First-principles data

When an O atom (bonded to 3 Ga; 2.84 Å from the defect) at an O vacancy holding two H (charge 0; as two H on metals; the missing O was bonded to 3 Ga; nearest metals Ga at 1.8 Å, Ga at 2.1 Å, Ga at 2.2 Å, Zn at 3.4 Å and Ga at 3.5 Å) in amorphous GaZnO_x (Ga/Zn = 2/1) is calculated with r²SCAN (remark: such values missed their lab check; a learned potential made the glass), the electric quadrupole coupling constant C_Q of the O-17 nucleus is 5.38 MHz and the η_Q is 0.82. We ran r2SCAN with semicore states on an O atom (bonded to 1 In and 3 Zn at 1.92 to 2.43 Å) in amorphous In-Zn oxide (In:Zn = 1:3) (defect-free, quenched sample 6) (remark: such values missed their lab check; a learned potential made the glass) and found that its electric quadrupole coupling constant C_Q of the O-17 nucleus is 3.31 MHz. We ran LAK on r2SCAN geometries on an O atom (bonded to 1 In and 2 Ga at 1.87 to 2.29 Å) in amorphous phase of In-Ga-Zn-O with 2:3:1 cation stoichiometry (defect-free, quenched sample 5) (remark: such values missed their lab check; a learned potential made the glass) and found that its electric quadrupole coupling constant C_Q of the O-17 nucleus is 5.31 MHz. When an O atom (neighbours Ga at 1.88 Å (which has 4 O), Ga at 1.89 Å (5 O), Ga at 1.92 Å (4 O); 2.36 Å from the defect) at interstitial H (charge -1; as H on metal; nearest metals Ga at 1.7 Å, Ga at 2.0 Å, In at 3.1 Å, In at 3.1 Å and In at 3.3 Å) in amorphous InGaO_x (In/Ga = 1/1) is calculated with HSE06 on r2SCAN geometries (remark: such values missed their lab check; a learned potential made the glass; usually not the lowest form at this charge), the electric quadrupole coupling constant C_Q of the O-17 nucleus is 4.73 MHz and the η_Q is 0.31. We ran HSE06 on r2SCAN geometries on an O atom (of a hydroxyl; neighbours Ga at 1.91 Å (which has 4 O), Ga at 2.27 Å (6 O), In at 2.59 Å (6 O); H at 0.994 Å; 0.99 Å from the defect) at an O vacancy holding two H (charge +2; as one H on metal and a hydroxyl; the missing O was bonded to 2 In and 1 Ga; nearest metals Ga at 1.9 Å, In at 2.3 Å, In at 2.4 Å, In at 3.4 Å and Ga at 3.5 Å) in amorphous InGaO_x (In/Ga = 1/2) (remark: such values missed their lab check; a learned potential made the glass; includes a lasting rearrangement of the glass) and found that its electric quadrupole coupling constant C_Q of the O-17 nucleus is 5.53 MHz and its η_Q is 0.50. When an O atom (bonded to 2 In and 2 Zn at 2.00 to 2.09 Å) in amorphous InZnO_x (In/Zn = 2/1) (defect-free, quenched sample 7) is calculated with LAK on r2SCAN geometries (remark: such values missed their lab check; a learned potential made the glass), the electric quadrupole coupling constant C_Q of the O-17 nucleus is -1.91 MHz. We ran LAK on r2SCAN geometries on an O atom (bonded to 2 In and 1 Ga; 3.46 Å from the defect) at an O vacancy with one H 2.8 Å away (charge -1; as H on metal; the missing O was bonded to 2 In and 2 Ga; the metals nearest to the vacant site are In at 1.8 Å, Ga at 1.9 Å, In at 2.2 Å, Ga at 2.5 Å and Ga at 3.6 Å) in amorphous InGaO_x (In/Ga = 2/1) (remark: such values missed their lab check; a learned potential made the glass; metals trap two of the electrons, and in HSE06 such forms are almost never as stable as charge +1; includes a lasting rearrangement of the glass) and found that its electric quadrupole coupling constant C_Q of the O-17 nucleus is 5.35 MHz. When an O atom (bonded to 3 Ga; 3.16 Å from the defect) at interstitial H (charge +1; as a hydroxyl; nearest metals Ga at 2.3 Å, Ga at 2.4 Å, Ga at 2.7 Å, Ga at 2.7 Å and Ga at 3.0 Å) in amorphous Ga2O3 is calculated with LAK on r2SCAN geometries (remark: such values missed their lab check; a learned potential made the glass), the electric quadrupole coupling constant C_Q of the O-17 nucleus is 6.03 MHz. When an O atom (bonded to 1 In, 1 Ga and 1 Zn; 3.71 Å from the defect) at interstitial H (charge -1; as a hydroxyl; nearest metals Ga at 2.5 Å, Ga at 2.7 Å, In at 2.7 Å, In at 2.7 Å and Zn at 2.8 Å) in amorphous phase of In-Ga-Zn-O with 1:4:1 cation stoichiometry is calculated with HSE06 on r2SCAN geometries (remark: such values missed their lab check; a learned potential made the glass; metals trap two of the electrons, and in HSE06 such forms are almost never as stable as charge +1; includes a lasting rearrangement of the glass), the electric quadrupole coupling constant C_Q of the O-17 nucleus is 5.20 MHz. When an O atom (bonded to 3 In and 1 Ga; 2.87 Å from the defect) at interstitial H (charge -1; as a hydroxyl; nearest metals Ga at 2.4 Å, Ga at 2.5 Å, In at 2.6 Å, In at 2.7 Å and Zn at 3.2 Å) in amorphous phase of In-Ga-Zn-O with 3:1:2 cation stoichiometry is calculated with r²SCAN (remark: such values missed their lab check; a learned potential made the glass; it may ionize in a larger cell; metals trap two of the electrons, and in HSE06 such forms are almost never as stable as charge +1), the electric quadrupole coupling constant C_Q of the O-17 nucleus is -1.14 MHz and the η_Q is 0.45. When an O atom (bonded to 3 Ga; 3.03 Å from the defect) at an O vacancy (charge 0; the missing O was bonded to 3 Ga; nearest metals Ga at 1.4 Å, Ga at 1.6 Å, Ga at 2.6 Å, Ga at 3.3 Å and Ga at 3.3 Å) in amorphous GaZnO_x (Ga/Zn = 5/1) is calculated with HSE06 on r2SCAN geometries (remark: such values missed their lab check; a learned potential made the glass; includes a lasting rearrangement of the glass), the electric quadrupole coupling constant C_Q of the O-17 nucleus is 2.97 MHz. We ran LAK on r2SCAN geometries on an O atom (bonded to 3 In and 1 Ga; 2.55 Å from the defect) at an O vacancy holding one H (charge -1; as H on metal; the missing O was bonded to 1 In, 2 Ga and 1 Zn; nearest metals Ga at 1.6 Å, Ga at 1.6 Å, Zn at 2.1 Å, In at 2.1 Å and In at 3.7 Å) in amorphous In-Ga-Zn oxide (In:Ga:Zn = 2:1:1) (remark: such values missed their lab check; a learned potential made the glass; it may ionize in a larger cell; metals trap two of the electrons, and in HSE06 such forms are almost never as stable as charge +1) and found that its electric quadrupole coupling constant C_Q of the O-17 nucleus is -1.83 MHz. When an O atom (bonded to 2 In and 1 Ga; 3.06 Å from the defect) at an O vacancy with one H 3.7 Å away (charge -1; as H on metal; the missing O was bonded to 4 In; the metals nearest to the vacant site are Ga at 1.7 Å, In at 1.7 Å, In at 1.8 Å, In at 3.2 Å and Zn at 3.6 Å) in amorphous phase of In-Ga-Zn-O with 4:1:1 cation stoichiometry is calculated with HSE06 on r2SCAN geometries (remark: such values missed their lab check; a learned potential made the glass; it may ionize in a larger cell; metals trap two of the electrons, and in HSE06 such forms are almost never as stable as charge +1; the sign means little, as η is near 1), the electric quadrupole coupling constant C_Q of the O-17 nucleus is -3.68 MHz. When an O atom (bonded to 1 In and 2 Ga; 3.14 Å from the defect) at an O vacancy (charge 0; the missing O was bonded to 1 In, 1 Ga and 1 Zn; nearest metals Ga at 1.7 Å, In at 1.8 Å, Zn at 1.9 Å, Ga at 3.7 Å and In at 4.0 Å) in amorphous phase of In-Ga-Zn-O with 1:2:1 cation stoichiometry is calculated with r²SCAN (remark: such values missed their lab check; a learned potential made the glass), the electric quadrupole coupling constant C_Q of the O-17 nucleus is 4.83 MHz and the η_Q is 0.22. When an O atom (bonded to 1 In and 3 Zn; 2.93 Å from the defect) at an O vacancy holding one H (charge -1; as H on metal; the missing O was bonded to 3 In and 1 Zn; nearest metals In at 2.0 Å, Zn at 2.4 Å, In at 2.4 Å, In at 2.5 Å and Zn at 2.9 Å) in amorphous phase of In-Ga-Zn-O with 2:1:3 cation stoichiometry is calculated with r²SCAN (remark: such values missed their lab check; a learned potential made the glass; metals trap two of the electrons, and in HSE06 such forms are almost never as stable as charge +1; includes a lasting rearrangement of the glass), the electric quadrupole coupling constant C_Q of the O-17 nucleus is 2.79 MHz and the η_Q is 0.75. When an O atom (of a hydroxyl; neighbours Zn at 2.07 Å (which has 4 O), Zn at 2.07 Å (4 O), Zn at 2.07 Å (4 O); H at 0.987 Å; 0.99 Å from the defect) at interstitial H (charge +1; as a hydroxyl; nearest metals Zn at 2.3 Å, Zn at 2.3 Å, Zn at 2.6 Å, Zn at 2.9 Å and In at 3.0 Å) in amorphous In-Zn oxide (In:Zn = 1:1) is calculated with r²SCAN (remark: such values missed their lab check; a learned potential made the glass; the sign means little, as η is near 1), the electric quadrupole coupling constant C_Q of the O-17 nucleus is 5.16 MHz and the η_Q is 0.96.